crystal & space group & theory & density ρ [g/cc] & mean nearest-neighbor separation [Å] & lattice parameter a [Å] & lattice parameter b [Å] & c [Å] & Cl-site bond length averaged over the 2 nearest neighbours [Å] \\
\hline
SbSCl & Pnma & PBE+D3(BJ) & 4.248 & 2.613 & 7.839 & 3.863 & 9.773 & 2.807 \\